PBEsol run on ordered Hf0.5Zr0.5N (space group Pmmn), (100) slab, 6.3 Å film finished: surface energy per unit area = 2.77 J/m²
r2SCAN run on NiCuAl (space group P3m1), (11-20) surface, 4.0 Å film (remark: doubtful: it includes the strain energy of another functional's geometry) finished: surface energy per unit area = 1.88 J/m²
revPBE run on B2 LiAg, (110) slab, 9.0 Å film finished: surface energy per unit area = 0.64 J/m²
revPBE run on Si2CGe (space group R3m), (11-20) surface, 5.2 Å film (remark: doubtful: it includes the strain energy of another functional's geometry) finished: surface energy per unit area = 0.52 J/m²
PBE run on CaF2-type NiSi2, (111) slab, 18.7 Å film (remark: doubtful: it includes the strain energy of another functional's geometry) finished: surface energy per unit area = 1.01 J/m²
PBE run on ordered Ta0.5Nb0.5N (space group P-6m2), (11-20) slab, 8.9 Å film (remark: doubtful: it includes the strain energy of another functional's geometry) finished: surface energy per unit area = 2.56 J/m²
AM05 run on rocksalt VC, (001) slab, 12.3 Å film (remark: doubtful: it includes the strain energy of another functional's geometry) finished: surface energy per unit area = 1.42 J/m²; vs experiment: VC (Fm-3m): mean surface energy 1.35 J/m²
PBEsol run on MgSiP2 (space group Pna21), (010) slab, 12.1 Å film finished: surface energy per unit area = 0.75 J/m²
r2SCAN+D3(BJ) run on ordered Hg0.25Mg0.75S0.5Se0.5 (space group P3m1), (11-20) slab, 8.3 Å film (remark: doubtful: it includes the strain energy of another functional's geometry) finished: surface energy per unit area = 0.57 J/m²
PBE run on ordered Sn0.2Ge0.8S0.2Te0.8 (space group R3m), (11-20) slab, 6.3 Å film finished: surface energy per unit area = 0.32 J/m²
PBE run on CoNiAs2 (space group P-3m1), (11-20) slab, 3.6 Å film finished: surface energy per unit area = 0.53 J/m²
r2SCAN run on Zn2SSe (space group Cm), (010) surface, 9.7 Å film (remark: doubtful: it includes the strain energy of another functional's geometry) finished: surface energy per unit area = 0.48 J/m²
PET-OMat-S (machine-learned potential) run on VW2Si6 (space group Immm), (010) slab, 7.8 Å film finished: surface energy per unit area = 2.25 J/m²
CHGNet 0.3.0 (machine-learned potential) run on ordered MgSe0.4Te0.6 (space group C2/m), (100) slab, 13.7 Å film finished: surface energy per unit area = 0.15 J/m²
vdW-DF-cx run on Au2CuSn3 (space group P-3m1), (10-10) slab, 3.7 Å film (remark: doubtful: it includes the strain energy of another functional's geometry) finished: surface energy per unit area = 0.93 J/m²
optB88-vdW run on IrCoGeSi (space group P21), (100) slab, 4.6 Å film (remark: doubtful: it includes the strain energy of another functional's geometry) finished: surface energy per unit area = 1.35 J/m²
PBEsol run on AuSn2 (space group Pbca), (100) slab, 10.4 Å film finished: surface energy per unit area = 0.63 J/m²
PBE run on Hf3CN2 (space group I4/mmm), (001) surface, 13.8 Å film finished: surface energy per unit area = 1.24 J/m²
PET-OMAD-S (machine-learned potential) run on KCu3S2 (space group C2/m), (100) slab, 6.6 Å film finished: surface energy per unit area = 0.31 J/m²
PBE run on CoNiSi2 (space group Pmn21), (100) slab, 7.9 Å film finished: surface energy per unit area = 2.01 J/m²
LDA run on SnPbGe2 (space group Pmn21), (100) slab, 8.8 Å film (remark: doubtful: it includes the strain energy of another functional's geometry) finished: surface energy per unit area = 0.82 J/m²
BLYP run on ordered Mg0.5Zn0.5O (space group P3m1), (11-20) slab, 6.6 Å film (remark: doubtful: it includes the strain energy of another functional's geometry) finished: surface energy per unit area = 1.03 J/m²
PBEsol run on LiGaS2 (space group P-3m1), (10-10) surface, 15.3 Å film finished: surface energy per unit area = 0.53 J/m²
PBEsol run on ordered ZnSe0.4Te0.6 (space group R3m), (11-20) slab, 6.3 Å film finished: surface energy per unit area = 0.35 J/m²